{"compound": "(101) surface of α-cristobalite SiO2 with a single-silanol density of 4.9 nm⁻²", "system": "C atom (in C7H12HfNO2; bonded to 3 H and N; one of 2 alike) of the adsorbed product of the step O-Hf(C5H5)(NMe2)2* + H2O2 → O-Hf(C5H5)(NMe2)(OOH)* + HNMe2 (earlier: HfCp(NMe2)3 binds at O-H and loses NMe2 as HNMe2), coverage 0.61 × 10¹⁴ cm⁻²", "method": "r2SCAN on r2SCAN+rVV10 geometries", "remark": "the product may have lower forms", "Bader atomic charge q(C) in the electronic ground state [e]": 0.29, "Bader charge on core-ionised C, counting the hole's positive charge [e]": -0.77, "ΔN_Bader of the adsorbate (core-hole state minus ground state, overestimates charge transfer)": 0.10, "initial-state C 1s CLS range over like atoms (max − min) [eV]": 0.20}
{"compound": "clean GaN(10-10) slab", "system": "C atom (bonded to 2 C and N) of intact adsorbed aniline, coverage 1.01 × 10¹⁴ cm⁻²", "method": "r2SCAN on r2SCAN+rVV10 geometries", "remark": "less sure, as electrons probably drifted into a level that the hole pulls down", "Bader charge on core-ionised C, counting the hole's positive charge [e]": -0.88, "ΔN_Bader of the adsorbate (core-hole state minus ground state, overestimates charge transfer)": 0.25}
{"compound": "bare Rh(111)", "system": "C atom (bonded to O and Co; one of 2 alike) of intact adsorbed dicobalt hexacarbonyl tert-butylacetylene, coverage 1.01 per nm²", "method": "r2SCAN on r2SCAN+rVV10 geometries", "remark": "at best metastable, as a reacted form is lower", "Bader atomic charge q(C) in the electronic ground state [e]": 1.03, "Bader charge on core-ionised C, counting the hole's positive charge [e]": 0.38, "ΔN_Bader of the adsorbate (core-hole state minus ground state, overestimates charge transfer)": 0.95}
{"compound": "bare NiSi(010), in the setting Pnma, whose b is the shortest axis", "system": "C atom (bonded to 2 C and F; one of 2 alike) of intact adsorbed hexafluorobutadiene, coverage 0.89 per nm²", "method": "r2SCAN on r2SCAN+rVV10 geometries", "remark": "the thin slab distorts; the surface is metastable, as it has a lower form; at best metastable, as a reacted form is lower", "Bader atomic charge q(C) in the electronic ground state [e]": 0.72, "Bader charge on core-ionised C, counting the hole's positive charge [e]": -0.49, "ΔN_Bader of the adsorbate (core-hole state minus ground state, overestimates charge transfer)": 0.64}